Simulation summary

Formula	Case	Functional	Remark	Result
α-cristobalite SiO2(101) with 4.9 single silanols per nm²	reaction Hf-O-H* + InMe3 → Hf-O-InMe2* + CH4 (next cycle's ligand exchange; following O-H* + HfCl4 → O-HfCl3* + HCl and then O-HfCl3* + H2O → O-HfCl2(OH)* + HCl and then O-HfCl2(OH)* + H2O → O-HfCl(OH)2* + HCl and then O-HfCl(OH)2* + H2O → O-Hf(OH)3* + HCl; the grafted Hf is bonded to one O and one OH of the surface), 1.63 nm² cell	transition-state theory on HSE06-D3(BJ)//r2SCAN+rVV10	r2SCAN+rVV10 missed its lab check on barriers	log10 of the reaction rate per free site in s⁻¹ from the gas at 1 Torr and 100 °C 2.4; log10 of the reaction rate per free site in s⁻¹ from the gas at 1 Torr and 200 °C 1.7; log10 of the reaction rate per free site in s⁻¹ from the gas at 1 Torr and 300 °C 1.3; log10 of the reaction rate per free site in s⁻¹ from the gas at 1 Torr and 400 °C 1.0; log k (base 10, s⁻¹) referenced to the adsorbed state, T = 100 °C 4.2; log k (base 10, s⁻¹) referenced to the adsorbed state, T = 200 °C 5.9
(2×1) reconstruction of clean Si(001)	reaction NH3(g) → NH2* + H* (dissociative adsorption) at facing atoms of two dimer rows (bare Si and bare Si), slab area 2.36 nm² per cell	transition-state theory on r2SCAN+rVV10	this method missed its lab check on barriers; the path was followed in a higher electronic state	log10 of the reaction rate per free site (s⁻¹) from the gas phase at 1 Torr and 600 °C 4.8; log10 of the reaction rate per free site (s⁻¹) from the gas phase at 1 Torr and 800 °C 4.4; log10 of the reaction rate per free site (s⁻¹) from the gas phase at 1 Torr and 1000 °C 4.1; decadic logarithm of the unimolecular rate constant (s⁻¹) for reaction of the adsorbed complex at 400 °C 4.5; decadic logarithm of the unimolecular rate constant (s⁻¹) for reaction of the adsorbed complex at 600 °C 6.4; decadic logarithm of the unimolecular rate constant (s⁻¹) for reaction of the adsorbed complex at 800 °C 7.5